Calculated properties

DFT (r2SCAN) run on bixbyite In2O3 [Ia-3], Mg on In's site next to a vacancy of In, in its lowest form at each charge (remark: not checked against measurements) finished: Ω_rel at q = 0 = -1.0 Å^3
DFT (r2SCAN) run on 4H-SiC [P63mc], Al on Si's site next to O on C's site, in its lowest form at each charge (remark: not checked against measurements) finished: relaxation volume of the defect with charge -1, electron chemical potential at the VBM = 5.7 Å^3, relaxation volume in charge state -1 with the Fermi level at the conduction band minimum = 5.4 Å^3, slope of defect formation energy vs. (001) biaxial tensile strain, charge state -1, Fermi level at VBM = -123 meV/%, strain derivative of the defect formation energy for uniaxial stress along [100] (tensile strain positive), charge state -1, EF at the VBM, minimum over defect orientations = -133 meV/%, max. dE_f/dε over orientations (uniaxial stress ∥ [100], tensile ε > 0, q = -1, EF = E_VBM) = 13 meV/%
hybrid DFT (HSE06) run on monoclinic HfO2 [P21/c], Sc on Hf's site next to interstitial Cu, in its lowest form at each charge (remark: not checked against measurements) finished: Ω_rel at q = 0 = 5.3 Å^3, biaxial strain coefficient of the formation energy, (001) plane, tensile strain positive, charge state q = 0 = -86 meV/%, formation energy change per unit tensile strain under [100] uniaxial stress, defect charge 0 = -47 meV/%
hybrid DFT (HSE06) run on GaN, O-Sn pair (O_N–Sn_Ga), in its lowest form at each charge (remark: not checked against measurements) finished: Ω_rel at q = 0 = 9.8 Å^3, biaxial strain coefficient of the formation energy, (001) plane, tensile strain positive, charge state q = 0 = -211 meV/%, rate of change of the formation energy with uniaxial-stress tensile strain along [100], q = 0, lowest value over orientations = -94 meV/%, strain derivative of the defect formation energy for uniaxial stress along [100] (tensile strain positive), charge state 0, maximum over defect orientations = -27 meV/%
DD-r2SCAN run on InP, N-vacancy pair (N_P–V_P), in the lowest form on its migration path (remark: a rival form or path lies close; the same calculation in r2SCAN missed its lab check) finished: relaxation volume of the defect with charge -1, electron chemical potential at the VBM = -48.0 Å^3, relaxation volume in charge state -1 with the Fermi level at the conduction band minimum = -62.0 Å^3
DD-r2SCAN run on hexagonal GeO2, Al-vacancy pair (Al_Ge–V_O), in its lowest form at each charge (remark: not checked against measurements) finished: Ω_rel at q = 0 = 2.1 Å^3
DD-r2SCAN run on C-type Y2O3, Ge-Zr pair (Ge_Y–Zr_Y), in its lowest form at each charge (remark: not checked against measurements) finished: Ω_rel at q = 0 = -3.2 Å^3, (dE_f/dε_∥)_min over orientations, (001) biaxial strain, tension positive, q = 0 = -34 meV/%, largest (most positive or least negative) strain derivative of the formation energy among defect orientations, (001) biaxial tension, q = 0 = 82 meV/%, rate of change of the formation energy with uniaxial-stress tensile strain along [110], q = 0, lowest value over orientations = -25 meV/%, strain derivative of the defect formation energy for uniaxial stress along [110] (tensile strain positive), charge state 0, maximum over defect orientations = 70 meV/%
DFT (r2SCAN) run on alpha-quartz SiO2, Sn-vacancy pair (Sn_Si–V_Si), in its lowest form at each charge (remark: depends on the cell's size; not checked against measurements) finished: Ω_rel at q = 0 = -5.2 Å^3, biaxial strain coefficient of the formation energy, (001) plane, tensile strain positive, charge state q = 0 = -52 meV/%, rate of change of the formation energy with uniaxial-stress tensile strain along [100], q = 0, lowest value over orientations = -54 meV/%, strain derivative of the defect formation energy for uniaxial stress along [100] (tensile strain positive), charge state 0, maximum over defect orientations = 4 meV/%
hybrid DFT (HSE06) run on HfSiO4 [I4_1/amd], Al-vacancy pair (Al_Si–V_O), in its lowest form at each charge (remark: the pair may not be bound; not checked against measurements) finished: relaxation volume of the defect with charge -1, electron chemical potential at the VBM = 0.9 Å^3, relaxation volume in charge state -1 with the Fermi level at the conduction band minimum = -3.1 Å^3, slope of defect formation energy vs. (001) biaxial tensile strain, charge state -1, Fermi level at VBM = 23 meV/%, strain derivative of the defect formation energy for uniaxial stress along [100] (tensile strain positive), charge state -1, EF at the VBM, minimum over defect orientations = -2 meV/%, max. dE_f/dε over orientations (uniaxial stress ∥ [100], tensile ε > 0, q = -1, EF = E_VBM) = 24 meV/%
DFT (r2SCAN) run on tetragonal rutile tin dioxide, substitutional Re impurity at the Sn site, charge-state-specific ground-state geometry (remark: not checked against measurements) finished: relaxation volume of the defect with charge +2, electron chemical potential at the VBM = -4.8 Å^3, relaxation volume in charge state +2 with the Fermi level at the conduction band minimum = 12.3 Å^3
DD-r2SCAN run on AlN, B-Ca pair (B_Al–Ca_Al), in its lowest form at each charge (remark: not checked against measurements) finished: relaxation volume of the defect with charge +1, electron chemical potential at the VBM = 8.4 Å^3, relaxation volume in charge state +1 with the Fermi level at the conduction band minimum = 15.4 Å^3, slope of defect formation energy vs. (001) biaxial tensile strain, charge state +1, Fermi level at VBM = -132 meV/%, strain derivative of the defect formation energy for uniaxial stress along [100] (tensile strain positive), charge state +1, EF at the VBM, minimum over defect orientations = -92 meV/%, max. dE_f/dε over orientations (uniaxial stress ∥ [100], tensile ε > 0, q = +1, EF = E_VBM) = 41 meV/%
hybrid DFT (HSE06) run on Ge, Sn-vacancy pair (Sn_Ge–V_Ge), in its lowest form at each charge finished: relaxation volume of the defect with charge -1, electron chemical potential at the VBM = -15.6 Å^3, relaxation volume in charge state -1 with the Fermi level at the conduction band minimum = -23.7 Å^3, min. slope of formation energy vs. (001) biaxial tensile strain across orientational variants of the defect, q = -1, EF = VBM = 82 meV/%, max. slope of formation energy vs. (001) biaxial tensile strain across orientational variants of the defect, q = -1, EF = VBM = 112 meV/%, strain derivative of the defect formation energy for uniaxial stress along [110] (tensile strain positive), charge state -1, EF at the VBM, minimum over defect orientations = -33 meV/%, max. dE_f/dε over orientations (uniaxial stress ∥ [110], tensile ε > 0, q = -1, EF = E_VBM) = 113 meV/%
DFT (r2SCAN) run on wurtzite ZnO [P63mc], interstitial Pt, in the lowest form on its migration path (remark: a rival form or path lies close; not checked against measurements) finished: relaxation volume of the defect with charge +1, electron chemical potential at the VBM = 22.1 Å^3, relaxation volume in charge state +1 with the Fermi level at the conduction band minimum = 23.8 Å^3
hybrid DFT (HSE06) run on alpha-Al2O3, C-Mg pair (C_O–Mg_Al), in its lowest form at each charge (remark: not checked against measurements) finished: relaxation volume of the defect with charge +1, electron chemical potential at the VBM = 8.4 Å^3, relaxation volume in charge state +1 with the Fermi level at the conduction band minimum = 16.7 Å^3, slope of defect formation energy vs. (001) biaxial tensile strain, charge state +1, Fermi level at VBM = -219 meV/%, strain derivative of the defect formation energy for uniaxial stress along [100] (tensile strain positive), charge state +1, EF at the VBM, minimum over defect orientations = -179 meV/%, max. dE_f/dε over orientations (uniaxial stress ∥ [100], tensile ε > 0, q = +1, EF = E_VBM) = -24 meV/%
hybrid DFT (HSE06) run on GaP, Sc at the Ga position (Sc_Ga), in its lowest form at each charge (remark: not checked against measurements) finished: Ω_rel at q = 0 = 11.5 Å^3, biaxial strain coefficient of the formation energy, (001) plane, tensile strain positive, charge state q = 0 = -72 meV/%, formation energy change per unit tensile strain under [110] uniaxial stress, defect charge 0 = -35 meV/%
DFT (r2SCAN) run on Al5W [P6_322], N-vacancy pair (N_i–V_W) finished: relaxation volume in a 216-site supercell = 4.4 Å^3, distance from the point-defect atom to the closest aluminum atom = 1.94 angstrom, distance from the N defect atom to the center of the vacant site = 1.90 angstrom
DFT (r2SCAN) run on GaAs, Si-H pair (Si_Ga–H_i), in its lowest form at each charge finished: Ω_rel at q = 0 = -0.6 Å^3, biaxial strain coefficient of the formation energy, (001) plane, tensile strain positive, charge state q = 0 = 3 meV/%, rate of change of the formation energy with uniaxial-stress tensile strain along [110], q = 0, lowest value over orientations = -2 meV/%, strain derivative of the defect formation energy for uniaxial stress along [110] (tensile strain positive), charge state 0, maximum over defect orientations = 5 meV/%
hybrid DFT (HSE06) run on zinc blende ZnS, Na-H pair (Na_Zn–H_i), in its lowest form at each charge (remark: the pair may not be bound; not checked against measurements) finished: relaxation volume of the defect with charge -2, electron chemical potential at the VBM = 16.9 Å^3, relaxation volume in charge state -2 with the Fermi level at the conduction band minimum = -3.3 Å^3, min. slope of formation energy vs. (001) biaxial tensile strain across orientational variants of the defect, q = -2, EF = VBM = -66 meV/%, max. slope of formation energy vs. (001) biaxial tensile strain across orientational variants of the defect, q = -2, EF = VBM = -64 meV/%, strain derivative of the defect formation energy for uniaxial stress along [110] (tensile strain positive), charge state -2, EF at the VBM, minimum over defect orientations = -40 meV/%, max. dE_f/dε over orientations (uniaxial stress ∥ [110], tensile ε > 0, q = -2, EF = E_VBM) = -26 meV/%
hybrid DFT (HSE06) run on Si, S-Te pair (S_Si–Te_Si), in its lowest form at each charge finished: Ω_rel at q = 0 = 9.8 Å^3, biaxial strain coefficient of the formation energy, (001) plane, tensile strain positive, charge state q = 0 = -76 meV/%, rate of change of the formation energy with uniaxial-stress tensile strain along [110], q = 0, lowest value over orientations = -49 meV/%, strain derivative of the defect formation energy for uniaxial stress along [110] (tensile strain positive), charge state 0, maximum over defect orientations = -21 meV/%
DFT (r2SCAN) run on RhAl [Pm-3m], I migration by the interstitial mechanism, at the highest saddle for diffusion in three dimensions, I next to 3 Al and 6 Rh, host Al displaced off the lattice sites (remark: rough, from a coarse k-mesh) finished: relaxation volume = 43.4 Å^3
DFT (r2SCAN) run on monoclinic ZrO2 [P21/c], Ga on Zr's site next to N on O's site, in its lowest form at each charge (remark: not checked against measurements) finished: relaxation volume of the defect with charge +2, electron chemical potential at the VBM = 1.8 Å^3, relaxation volume in charge state +2 with the Fermi level at the conduction band minimum = 2.0 Å^3, slope of defect formation energy vs. (001) biaxial tensile strain, charge state +2, Fermi level at VBM = -79 meV/%, rate of change of formation energy with axial tensile strain, stress applied along [100] only, charge +2, electron chemical potential at the valence band maximum = -39 meV/%
DFT (r2SCAN) run on MgO, interstitial He (He_i), in the lowest form on its migration path (remark: not checked against measurements) finished: Ω_rel at q = 0 = 6.6 Å^3
DFT (r2SCAN) run on monoclinic Ga2O3, Zn-vacancy pair (Zn_Ga–V_O), in its lowest form at each charge (remark: not checked against measurements) finished: relaxation volume of the defect with charge +1, electron chemical potential at the VBM = 3.8 Å^3, relaxation volume in charge state +1 with the Fermi level at the conduction band minimum = 11.0 Å^3, slope of defect formation energy vs. (001) biaxial tensile strain, charge state +1, Fermi level at VBM = -51 meV/%, rate of change of formation energy with axial tensile strain, stress applied along [100] only, charge +1, electron chemical potential at the valence band maximum = 28 meV/%